Calculated properties

Compound	System	Functional	Remark	Energy relative to the preferred form with site symmetry 3m [eV]	Mean nearest-neighbor distance of Se [Å]	Shortest nearest-neighbor distance of Se [Å]	Longest nearest-neighbor distance of Se [Å]	Displacement of Se from the lattice site [Å]
4H-SiC (P63mc) with Se on 1.56% of the Si sites (7.6×10²⁰ cm⁻³)	periodic array of neutral dopants, site beside 4 C (quasi-cubic), at the undoped r2SCAN lattice, a competing form, moved to the site beside 4 C (hexagonal), site symmetry 3m	r²SCAN	not checked against measurements	0.23	2.115	2.100	2.159	0.02